Relaxed structures from a DFT study of these cases:
- an N vacancy with added 2 H near the interface of SiO2 on the polar faces of GaN
- an N vacancy near the interface of SiO2 on the polar faces of GaN

They can include metastable forms and reference structures, such as a clean host or a free molecule. Learned potentials proposed many of the starting structures, and made any amorphous part.

A periodic cell (Ga79H8N74O73Si33, charge +5), relaxed in HSE06:
267
Lattice="11.4786 0 0 -0.4415 11.4701 0 0.483 -0.349 25.1699" pbc="T T T"
N 8.44 7.189 0.49
N 2.305 8.791 0.455
N 4.569 11.1 0.623
N 9.374 4.171 0.718
N 3.208 5.705 0.737
N 0.109 6.454 0.739
N 5.387 7.988 0.693
N 1.88 0.428 0.828
N 6.238 4.868 0.778
N 10.704 9.541 0.81
N 10.3 1.162 0.899
N 7.181 1.907 0.916
N 0.996 3.437 0.851
N 7.702 10.326 0.851
N 4.1 2.698 1.005
Ga 10.243 7.714 1.226
Ga 4.049 9.328 1.21
Ga 8.005 5.42 1.252
Ga 1.869 7.038 1.272
Ga 7.178 8.522 1.299
Ga 1.033 10.049 1.277
Ga 6.738 0.091 1.371
Ga 3.697 0.858 1.354
Ga 8.968 2.408 1.412
Ga 2.743 3.968 1.435
Ga 11.117 4.712 1.361
Ga 4.978 6.182 1.373
Ga 0.555 1.665 1.475
Ga 5.868 3.167 1.531
Ga 9.445 10.862 1.468
N 10.235 7.748 3.245
N 4.062 9.293 3.233
N 6.728 0.088 3.348
N 3.652 0.857 3.343
N 11.134 4.695 3.334
N 8.043 5.471 3.287
N 4.958 6.23 3.342
N 1.87 7.018 3.27
N 7.167 8.508 3.275
N 1.003 10.036 3.273
N 0.566 1.647 3.418
N 8.938 2.407 3.386
N 2.738 3.951 3.383
N 9.401 10.813 3.411
N 5.849 3.166 3.47
Ga 1.887 0.338 3.939
Ga 9.37 4.202 3.929
Ga 3.173 5.743 3.93
Ga 0.098 6.493 3.888
Ga 8.494 7.249 3.899
Ga 5.387 8.037 3.883
Ga 2.32 8.784 3.92
Ga 10.727 9.512 3.917
Ga 7.619 10.29 3.931
Ga 4.52 11.051 3.941
Ga 10.272 1.136 3.99
Ga 7.182 1.861 3.97
Ga 4.047 2.646 3.966
Ga 0.976 3.44 3.989
Ga 6.292 4.973 3.954
N 1.869 0.335 5.92
N 7.167 1.863 5.931
N 4.034 2.65 5.94
N 9.374 4.195 5.918
N 3.168 5.734 5.905
N 0.094 6.481 5.909
N 8.493 7.266 5.91
N 5.391 8.04 5.891
N 2.312 8.776 5.923
N 10.724 9.52 5.909
N 7.614 10.293 5.92
N 4.516 11.057 5.938
N 10.262 1.123 5.969
N 0.972 3.428 5.955
N 6.274 4.97 5.996
Ga 5.818 3.115 6.44
Ga 6.729 0.085 6.531
Ga 3.616 0.854 6.53
Ga 0.571 1.623 6.525
Ga 8.922 2.405 6.503
Ga 2.731 3.956 6.532
Ga 11.136 4.699 6.535
Ga 8.085 5.482 6.457
Ga 4.904 6.28 6.464
Ga 1.854 6.999 6.531
Ga 10.268 7.762 6.513
Ga 7.152 8.53 6.505
Ga 4.064 9.287 6.549
Ga 9.392 10.784 6.506
Ga 0.988 10.043 6.553
N 6.734 0.098 8.526
N 3.617 0.87 8.513
N 0.583 1.609 8.508
N 8.892 2.416 8.467
N 5.818 3.149 8.451
N 2.717 3.973 8.504
N 8.044 5.479 8.525
N 4.923 6.254 8.507
N 1.857 6.981 8.52
N 10.245 7.753 8.549
N 7.152 8.531 8.53
N 9.403 10.77 8.498
N 11.114 4.675 8.559
Ga 6.247 4.948 8.601
N 4.07 9.269 8.574
N 0.98 10.042 8.569
Ga 10.251 1.133 8.977
Ga 8.469 7.265 9.01
Ga 7.142 1.901 9.097
Ga 4.035 2.686 9.054
Ga 0.989 3.379 9.114
Ga 9.33 4.161 9.096
Ga 0.103 6.473 9.1
Ga 5.41 7.996 9.141
Ga 7.645 10.32 9.115
Ga 4.511 11.093 9.09
Ga 1.885 0.344 9.196
Ga 3.176 5.721 9.195
Ga 2.276 8.747 9.156
Ga 10.715 9.523 9.183
N 10.212 1.162 10.871
N 4.03 2.749 10.954
N 7.099 1.931 11.066
N 9.294 4.181 11.123
N 0.052 6.434 11.096
O 8.396 7.277 11.11
N 2.299 8.728 11.144
N 7.718 10.334 11.124
N 4.505 11.1 11.099
N 0.934 3.332 11.171
N 3.208 5.737 11.154
N 5.439 8.004 11.194
N 1.915 0.348 11.274
N 10.727 9.443 11.303
Ga 11.106 4.632 11.423
Ga 4.053 9.307 11.426
Ga 8.887 2.336 11.648
Ga 6.741 0.137 11.654
Ga 3.716 1.007 11.711
Ga 0.434 1.505 11.679
Ga 10.239 7.637 11.741
Ga 9.52 10.905 11.658
Ga 5.718 3.025 11.826
Ga 2.728 3.936 11.799
Ga 7.122 8.666 11.761
Ga 8.165 5.461 11.947
Ga 1.846 6.95 11.878
Ga 4.832 6.313 12.043
Ga 1.073 10.01 11.977
N 6.311 4.925 12.187
O 10.964 0.338 13.153
O 4.84 1.904 13.2
H 6.257 4.877 13.215
O 9.34 6.273 13.245
H 2.72 3.852 13.328
O 8.923 1.989 13.428
H 1.576 6.857 13.39
O 6.257 11.26 13.407
O 7.328 8.89 13.735
O 1.462 9.85 13.738
O 4.81 6.756 13.813
Si 9.872 0.968 14.229
H 6.933 8.186 14.274
Si 7.098 10.478 14.478
O 6.16 3.469 14.719
O 8.565 11.114 14.721
Si 4.982 2.316 14.789
O 10.278 4.321 14.821
Si 9.468 5.706 14.812
Si 2.368 9.555 15.022
O 3.667 10.532 15.002
O 2.89 8.036 15.074
Si 3.906 6.793 15.163
O 3.588 2.877 15.348
O 3.002 5.448 15.272
O 7.927 5.394 15.278
O 10.638 1.75 15.4
O 1.062 3.548 15.648
O 5.51 1.133 15.723
O 10.302 6.826 15.65
O 6.187 10.213 15.764
Si 10.973 3.264 15.88
Si 2.588 4.02 15.917
Si 7.003 4.175 15.925
Si 4.791 11.043 16.056
O 1.596 9.821 16.416
O 4.889 7.007 16.453
O 7.952 3.118 16.663
O 9.029 8.748 16.79
O 10.653 10.644 16.904
O 5.897 4.706 16.952
Si 10.097 7.568 17.08
O 10.374 3.448 17.385
O 2.698 4.152 17.491
Si 0.505 9.981 17.539
Si 9.26 10.148 17.59
O 4.322 10.858 17.561
Si 5.45 6.089 17.682
O 8.031 11.14 17.754
O 0.085 8.186 17.876
Si 8.864 3.234 18.019
O 9.505 6.51 18.08
O 6.806 6.622 18.409
O 4.255 5.847 18.741
Si 2.88 4.979 18.848
O 0.951 10.83 18.801
O 8.659 1.933 18.926
O 8.338 4.472 18.918
O 1.587 6 19.011
Si 8.226 6.08 18.996
Si 4.894 -0.072 19.097
Si 8.007 0.467 19.134
O 9.743 9.68 19.055
O 6.426 0.413 19.274
O 3.991 1.264 19.273
Si 0.869 7.373 19.432
O 1.96 8.447 19.848
O 2.994 3.827 19.948
O 4.013 10.116 19.999
Si 1.251 0.055 20.3
O 1.702 1.597 20.347
Si 3.199 2.258 20.309
O 8.643 -0.255 20.434
O 8.51 6.733 20.431
O 11.126 7.179 20.454
Si 9.546 10.339 20.533
O 11.215 -0.129 20.813
Si 2.806 9.462 20.866
O 1.797 10.671 21.224
Si 9.712 7.431 21.27
O 9.505 9.024 21.445
O 4.064 2.315 21.655
O 3.139 8.669 22.226
O 5.297 0.077 22.371
Si 4.837 1.539 22.831
O 9.621 6.786 22.76
O 5.577 8.958 23.437
O 4.941 4.522 23.513
O 11.037 4.613 23.539
O 1.128 7.617 23.532
O 9.78 2.232 23.637
O 6.062 2.265 23.612
O 2.319 4.985 23.581
O 6.913 6.554 23.635
O 1.101 1.026 23.683
O 8.374 4.474 23.68
Si 2.392 8.58 23.714
O 7.749 -0.279 23.826
O 4.184 6.925 23.833
O 8.238 8.603 23.815
O 1.961 10.149 23.839
O 9.862 10.616 23.821
Ga 5.559 10.707 23.791
O 3.661 1.154 23.946
Ga 0.773 5.868 23.947
Si 8.482 7.01 23.91
Ga 6.608 4.026 23.978
Ga 10.834 0.857 24.083
Si 9.792 3.771 24.057
Si 3.756 5.361 24.107
Si 5.68 7.548 24.09
Si 2.363 0.238 24.228
Si 8.403 10.13 24.249
H 1.501 3.053 24.998
H 11.123 9.301 24.963
H 7.616 1.537 25.06
H 4.657 2.366 25.16

A periodic cell (Ga79H8N74O73Si33, charge +5), relaxed in HSE06:
267
Lattice="11.4786 0 0 -0.4415 11.4701 0 0.483 -0.349 25.1699" pbc="T T T"
N 8.452 7.232 0.494
N 2.358 8.787 0.573
N 9.408 4.199 0.704
N 3.236 5.737 0.746
N 5.405 8.029 0.7
N 4.599 11.13 0.65
N 1.923 0.401 0.8
N 1.038 3.456 0.846
N 6.265 4.907 0.767
N 0.137 6.477 0.767
N 10.741 9.56 0.809
N 10.348 1.185 0.871
N 7.222 1.943 0.901
N 7.726 10.361 0.863
N 4.131 2.721 1.011
Ga 8.038 5.448 1.248
Ga 10.268 7.74 1.241
Ga 1.895 7.065 1.329
Ga 7.199 8.559 1.322
Ga 4.072 9.363 1.27
Ga 1.079 10.035 1.302
Ga 6.768 0.135 1.381
Ga 3.724 0.881 1.371
Ga 0.611 1.666 1.439
Ga 9.013 2.435 1.398
Ga 2.783 3.994 1.449
Ga 11.148 4.729 1.367
Ga 5.01 6.217 1.382
Ga 5.905 3.2 1.517
Ga 9.483 10.888 1.454
N 11.166 4.725 3.342
N 8.08 5.509 3.27
N 4.997 6.27 3.335
N 1.907 7.04 3.314
N 10.265 7.783 3.26
N 7.201 8.543 3.294
N 4.114 9.329 3.277
N 1.036 10.071 3.296
N 6.767 0.139 3.358
N 3.69 0.897 3.357
N 0.609 1.681 3.391
N 8.976 2.446 3.376
N 5.892 3.205 3.448
N 2.783 3.989 3.397
N 9.438 10.853 3.402
Ga 1.922 0.379 3.939
Ga 9.393 4.242 3.936
Ga 0.129 6.524 3.896
Ga 8.523 7.273 3.918
Ga 5.426 8.06 3.92
Ga 2.361 8.819 3.928
Ga 10.757 9.551 3.921
Ga 7.654 10.334 3.929
Ga 10.313 1.18 3.973
Ga 7.217 1.915 3.984
Ga 4.107 2.689 3.977
Ga 1.015 3.471 3.98
Ga 6.331 5.01 3.955
Ga 3.23 5.78 3.957
Ga 4.564 11.093 3.954
N 1.911 0.394 5.918
N 9.39 4.25 5.93
N 6.318 5.017 5.938
N 3.241 5.786 5.929
N 0.134 6.529 5.915
N 8.523 7.292 5.939
N 5.434 8.059 5.924
N 2.359 8.825 5.921
N 10.757 9.569 5.917
N 7.65 10.342 5.917
N 4.56 11.099 5.943
N 10.303 1.18 5.956
N 7.198 1.932 5.95
N 4.106 2.708 5.953
N 1.009 3.475 5.951
Ga 6.771 0.146 6.526
Ga 3.67 0.912 6.51
Ga 0.606 1.673 6.52
Ga 8.961 2.456 6.509
Ga 5.882 3.227 6.52
Ga 2.782 4.005 6.505
Ga 11.157 4.746 6.512
Ga 8.069 5.506 6.532
Ga 4.999 6.28 6.548
Ga 1.907 7.046 6.51
Ga 10.298 7.806 6.503
Ga 7.19 8.579 6.505
Ga 4.113 9.324 6.546
Ga 1.037 10.093 6.525
Ga 9.423 10.847 6.492
N 6.779 0.153 8.515
N 3.67 0.93 8.489
N 0.622 1.671 8.527
N 8.941 2.464 8.482
N 5.882 3.251 8.513
N 2.766 4.037 8.469
N 11.142 4.737 8.536
N 1.9 7.047 8.498
N 7.191 8.592 8.534
N 1.043 10.105 8.53
N 9.431 10.855 8.48
N 8.055 5.517 8.576
N 5.009 6.281 8.574
N 10.285 7.822 8.565
N 4.115 9.323 8.576
Ga 10.284 1.195 9.002
Ga 4.083 2.748 9.015
Ga 1.041 3.473 9.049
Ga 0.154 6.524 9.047
Ga 8.498 7.309 8.976
Ga 1.951 0.396 9.141
Ga 7.18 1.95 9.097
Ga 9.364 4.214 9.105
Ga 3.22 5.787 9.146
Ga 5.452 8.054 9.133
Ga 2.323 8.807 9.142
Ga 10.765 9.632 9.109
Ga 7.682 10.377 9.114
Ga 4.559 11.152 9.07
Ga 6.298 4.995 9.195
N 10.288 1.227 10.932
N 4.032 2.803 10.916
N 7.149 1.955 11.076
N 0.998 3.468 11.096
N 9.345 4.21 11.146
N 3.219 5.816 11.106
N 0.092 6.504 11.071
O 8.476 7.369 11.12
N 2.339 8.799 11.134
N 7.75 10.388 11.104
N 4.537 11.17 11.062
N 10.797 9.588 11.156
N 1.968 0.413 11.274
N 5.478 8.079 11.262
Ga 0.559 1.655 11.442
Ga 11.128 4.714 11.405
N 6.312 5.002 11.378
Ga 10.314 7.817 11.41
Ga 4.094 9.387 11.428
Ga 6.772 0.175 11.669
Ga 3.768 1.073 11.689
Ga 8.928 2.376 11.7
Ga 5.753 3.112 11.686
Ga 9.527 10.949 11.686
Ga 2.774 4.022 11.756
Ga 4.926 6.291 11.8
Ga 7.185 8.731 11.8
Ga 8.115 5.477 11.874
Ga 1.884 7.023 11.859
Ga 1.085 10.077 11.938
O 4.857 1.963 13.146
O 10.681 -0.017 13.31
H 2.749 3.977 13.286
O 6.125 11.01 13.342
O 8.808 1.863 13.435
O 8.909 6.13 13.407
H 1.622 6.822 13.358
O 1.349 9.711 13.698
O 7.438 8.904 13.771
O 4.829 6.265 13.872
H 5.339 5.474 14.125
Si 9.709 0.832 14.293
H 7.921 8.238 14.278
Si 6.951 10.402 14.539
Si 4.881 2.352 14.736
O 6.009 3.562 14.769
O 10.067 4.191 14.838
O 3.14 8.069 14.825
Si 9.235 5.565 14.898
Si 2.312 9.487 14.944
O 3.452 10.636 14.961
O 8.281 11.177 14.981
O 3.45 2.89 15.249
Si 3.825 6.689 15.233
O 2.786 5.468 15.348
O 10.565 1.651 15.387
O 7.789 5.322 15.615
O 5.403 1.15 15.656
O 0.908 3.526 15.655
O 10.157 6.681 15.67
O 5.943 10.142 15.755
Si 10.825 3.167 15.875
Si 2.436 3.968 15.916
Si 4.614 11.074 16.01
Si 6.852 4.068 16.085
O 1.544 9.511 16.369
O 4.805 6.847 16.502
O 7.77 2.935 16.741
O 8.932 8.678 16.72
O 10.621 10.513 16.84
O 5.722 4.532 17.127
Si 9.959 7.471 17.068
O 10.232 3.34 17.385
O 2.637 4.03 17.484
Si 0.456 9.824 17.488
Si 9.199 10.079 17.524
O 4.115 10.903 17.504
O 7.985 11.084 17.724
Si 5.314 5.954 17.796
O 11.446 8.062 17.848
Si 8.744 3.117 18.053
O 9.349 6.48 18.12
O 6.658 6.507 18.516
O 0.904 10.709 18.731
Si 2.715 4.872 18.849
O 4.071 5.78 18.803
O 8.235 4.382 18.925
O 1.402 5.864 18.938
Si 4.779 -0.099 19.05
O 8.575 1.836 18.991
Si 8.111 5.985 19.049
O 9.652 9.582 18.992
Si 7.918 0.364 19.111
O 6.335 0.305 19.189
O 3.943 1.267 19.272
Si 0.751 7.268 19.369
O 1.903 8.308 19.704
O 3.881 10.084 19.925
O 2.783 3.737 19.961
Si 1.173 -0.097 20.258
Si 3.106 2.189 20.327
O 1.662 1.428 20.372
O 11.05 7.111 20.443
O 8.082 11.082 20.405
O 8.435 6.604 20.491
Si 9.451 10.246 20.469
O 11.111 -0.205 20.708
Si 2.718 9.315 20.762
O 1.629 10.432 21.187
Si 9.645 7.361 21.269
O 9.42 8.951 21.4
O 4.001 2.332 21.646
O 3.155 8.482 22.045
O 5.32 0.146 22.368
Si 4.823 1.596 22.82
O 9.597 6.807 22.793
O 5.495 9.005 23.437
O 5.001 4.747 23.489
O 11.056 4.694 23.536
O 1.164 0.722 23.582
O 9.926 2.267 23.607
O 6.017 2.382 23.578
O 2.333 4.997 23.598
O 6.896 6.604 23.645
O 1.263 7.658 23.599
O 8.399 4.458 23.664
Si 2.663 8.457 23.662
O 8.179 8.651 23.818
O 2.505 10.102 23.802
O 9.837 10.628 23.8
Ga 5.521 10.757 23.811
O 7.718 -0.241 23.854
O 4.077 7.071 23.878
Si 8.468 7.07 23.934
O 3.673 1.224 23.958
Si 9.839 3.801 24.043
Ga 6.622 4.101 23.971
Ga 0.804 5.927 23.975
Ga 10.909 0.837 24.055
Si 3.747 5.426 24.133
Si 5.678 7.613 24.113
Si 2.498 0.133 24.197
Si 8.384 10.175 24.259
H 7.66 1.559 25.046
H 1.565 3.115 24.993
H 11.174 9.3 24.96
H 4.67 2.377 25.164

A periodic cell (Ga79H8N74O73Si33, charge +3), relaxed in HSE06:
267
Lattice="11.4786 0 0 -0.4415 11.4701 0 0.483 -0.349 25.1699" pbc="T T T"
N 8.476 7.244 0.527
N 2.317 8.888 0.463
N 4.616 11.159 0.617
N 9.403 4.226 0.732
N 3.244 5.777 0.74
N 5.429 8.06 0.708
N 6.266 4.925 0.767
N 0.138 6.518 0.754
N 1.911 0.498 0.879
N 10.336 1.229 0.932
N 7.22 1.97 0.914
N 1.035 3.513 0.877
N 10.73 9.604 0.855
N 7.743 10.392 0.869
N 4.135 2.768 0.985
Ga 4.093 9.397 1.214
Ga 3.746 0.928 1.344
Ga 8.032 5.474 1.268
Ga 1.902 7.104 1.272
Ga 10.274 7.776 1.258
Ga 7.219 8.588 1.328
Ga 1.05 10.129 1.329
Ga 6.779 0.157 1.379
Ga 8.999 2.474 1.442
Ga 2.789 4.041 1.448
Ga 11.144 4.779 1.379
Ga 5.019 6.249 1.374
Ga 0.587 1.748 1.505
Ga 5.905 3.231 1.532
Ga 9.477 10.932 1.501
N 4.124 9.365 3.234
N 3.714 0.941 3.344
N 8.092 5.545 3.282
N 5.019 6.305 3.329
N 1.929 7.093 3.27
N 10.282 7.824 3.273
N 7.222 8.581 3.3
N 1.054 10.116 3.305
N 6.785 0.172 3.358
N 0.616 1.731 3.438
N 8.983 2.488 3.408
N 2.801 4.029 3.395
N 11.178 4.772 3.353
N 9.451 10.895 3.44
N 5.906 3.241 3.454
Ga 1.948 0.43 3.946
Ga 3.252 5.825 3.945
Ga 0.156 6.572 3.897
Ga 8.539 7.308 3.935
Ga 5.443 8.097 3.912
Ga 2.385 8.86 3.921
Ga 10.774 9.59 3.941
Ga 4.578 11.127 3.945
Ga 10.321 1.225 4.012
Ga 7.225 1.95 4.008
Ga 4.124 2.729 3.989
Ga 1.035 3.525 4
Ga 9.406 4.286 3.961
Ga 6.347 5.046 3.972
Ga 7.665 10.366 3.953
N 1.943 0.439 5.918
N 9.414 4.291 5.939
N 6.349 5.054 5.943
N 3.279 5.826 5.912
N 0.172 6.576 5.906
N 8.551 7.326 5.946
N 5.467 8.094 5.913
N 2.397 8.867 5.903
N 10.788 9.611 5.926
N 7.674 10.375 5.932
N 4.59 11.134 5.932
N 10.33 1.224 5.98
N 7.223 1.97 5.966
N 4.137 2.749 5.957
N 1.043 3.52 5.956
Ga 6.796 0.183 6.545
Ga 3.705 0.951 6.518
Ga 0.639 1.719 6.537
Ga 8.986 2.5 6.541
Ga 2.816 4.051 6.519
Ga 11.185 4.788 6.518
Ga 1.952 7.086 6.506
Ga 10.326 7.843 6.512
Ga 7.219 8.608 6.531
Ga 1.078 10.134 6.525
Ga 9.448 10.887 6.507
Ga 5.912 3.272 6.551
Ga 8.094 5.542 6.568
Ga 5.036 6.317 6.57
Ga 4.154 9.358 6.553
N 6.818 0.188 8.523
N 3.715 0.969 8.484
N 0.665 1.717 8.535
N 8.979 2.505 8.502
N 5.925 3.298 8.53
N 2.811 4.078 8.47
N 11.179 4.781 8.497
N 1.97 7.089 8.47
N 1.098 10.147 8.516
N 9.464 10.897 8.48
N 8.093 5.55 8.592
N 5.069 6.312 8.574
N 10.321 7.865 8.56
N 7.238 8.615 8.556
N 4.177 9.354 8.558
Ga 10.325 1.233 9.018
Ga 4.127 2.789 9.035
Ga 0.218 6.558 9.013
Ga 8.543 7.329 9.009
Ga 1.999 0.439 9.147
Ga 7.214 1.99 9.122
Ga 1.072 3.54 9.065
Ga 2.387 8.846 9.133
Ga 10.814 9.685 9.094
Ga 7.719 10.406 9.134
Ga 4.596 11.182 9.081
Ga 9.42 4.262 9.15
Ga 3.287 5.827 9.166
Ga 5.497 8.073 9.192
Ga 6.346 5.035 9.289
N 10.353 1.24 10.95
N 4.075 2.828 10.928
N 0.193 6.576 10.957
N 4.569 11.203 11.05
N 7.187 1.98 11.097
N 1.034 3.541 11.072
N 9.417 4.234 11.128
N 3.297 5.848 11.104
N 2.418 8.847 11.108
N 10.858 9.655 11.107
N 7.789 10.412 11.109
N 2.013 0.459 11.27
O 8.583 7.393 11.287
Ga 10.41 7.874 11.318
N 5.542 8.096 11.268
Ga 0.623 1.73 11.402
N 6.359 5.01 11.401
Ga 11.19 4.817 11.532
Ga 4.176 9.412 11.469
Ga 6.808 0.195 11.669
Ga 3.814 1.106 11.714
Ga 8.991 2.403 11.679
Ga 5.783 3.143 11.738
Ga 2.817 4.068 11.749
Ga 9.565 10.966 11.699
Ga 1.958 7.065 11.794
Ga 7.251 8.74 11.833
Ga 1.139 10.108 11.906
Ga 4.969 6.304 12.01
Ga 8.139 5.318 12.13
O 4.861 1.986 13.181
H 2.741 3.986 13.273
H 1.679 6.864 13.302
O 6.046 10.975 13.305
O 10.589 -0.111 13.379
O 8.874 1.921 13.421
O 11.002 5.492 13.363
O 1.321 9.624 13.629
H 0.323 5.879 13.768
O 4.798 6.39 13.827
O 7.477 8.973 13.795
Si 9.521 5.384 14.198
Si 9.664 0.831 14.317
H 8.104 8.457 14.324
Si 6.862 10.431 14.547
Si 4.829 2.369 14.789
O 5.994 3.525 14.855
O 3.099 8.045 14.898
Si 2.228 9.413 14.936
O 8.569 -0.179 14.999
O 3.315 10.628 14.964
O 9.769 4.104 15.107
Si 3.873 6.645 15.139
O 9.471 6.761 15.07
O 3.367 2.89 15.241
O 2.737 5.463 15.281
O 10.562 1.607 15.413
O 0.801 3.603 15.632
O 5.265 1.123 15.706
O 5.82 10.141 15.72
O 7.376 5.641 15.838
Si 2.368 4.003 15.897
Si 10.764 3.115 15.966
Si 4.475 11.036 16.018
Si 6.706 4.159 16.175
O 1.362 9.424 16.271
Si 8.459 6.771 16.377
O 4.733 6.724 16.54
O 8.129 8.359 16.564
O 7.779 3.123 16.758
O 10.368 9.762 16.864
O 5.543 4.375 17.26
O 10.252 3.185 17.503
O 2.548 4.043 17.469
Si 0.374 9.515 17.523
Si 8.902 9.501 17.498
O 4.004 10.774 17.516
O 7.941 10.782 17.682
O 9.069 6.271 17.766
Si 5.202 5.852 17.854
Si 8.722 3.037 18.09
O 0.429 8.113 18.339
O 0.811 10.751 18.484
O 6.589 6.326 18.599
O 8.487 1.646 18.837
Si 2.661 4.776 18.899
O 4.004 5.702 18.907
Si 7.88 0.158 18.996
Si 8.105 5.841 19.032
O 9.234 9.026 19
Si 4.738 -0.236 19.053
O 6.293 0.167 19.097
O 8.283 4.232 19.096
O 1.386 5.734 19.128
O 3.901 1.117 19.317
Si 0.938 7.215 19.597
O 2.761 3.567 19.931
Si 1.08 -0.235 20.038
O 3.91 9.99 20.02
O 2.238 7.92 20.236
O 1.56 1.284 20.329
Si 3.017 2.03 20.33
Si 9.323 9.979 20.333
O 8.009 10.909 20.328
O 8.595 6.519 20.392
O 10.559 11.011 20.381
O 11.2 7.029 20.662
Si 2.768 9.279 20.938
O 1.515 10.297 21.007
Si 9.732 7.268 21.284
O 9.433 8.85 21.455
O 3.87 2.178 21.691
O 5.354 0.082 22.33
O 3.196 8.898 22.457
Si 4.813 1.508 22.807
O 9.606 6.707 22.812
O 5.725 8.996 23.423
O 4.944 4.536 23.511
O 6.023 2.286 23.56
O 11.076 4.621 23.573
O 2.348 5.077 23.59
O 1.099 7.68 23.574
O 9.797 2.258 23.657
O 8.376 4.437 23.679
O 6.971 6.595 23.679
O 7.81 -0.223 23.835
O 1.143 1.214 23.772
O 4.275 6.961 23.841
Si 2.288 8.716 23.804
Ga 5.623 10.742 23.762
O 8.342 8.657 23.852
O 1.68 10.229 23.896
O 9.932 10.675 23.856
O 3.725 1.051 23.988
Ga 6.613 4.035 23.966
Ga 0.782 5.919 23.951
Si 8.525 7.068 23.954
Ga 10.876 0.919 24.115
Si 9.809 3.798 24.072
Si 3.796 5.426 24.107
Si 5.742 7.599 24.104
Si 2.335 0.304 24.287
Si 8.467 10.191 24.264
H 1.527 3.114 25.025
H 11.158 9.375 25.009
H 7.683 1.59 25.059
H 4.7 2.441 25.139
